C1 Ge2 N4 (space group Aea2, orthorhombic) by PBE0@PBE → computed bandgap 5.5 eV